tetragonal Tl$_2$AlGaSe$_4$ (I-42m, #121)
functional: PBEsol+D3
remark: doubtful: the cell and its end members may not have kept one structure
ΔH$_{mix}$ relative to TlGaSe$_2$ (I4/mcm) and TlAlSe$_2$ (I4/mcm): 0.823 meV per atom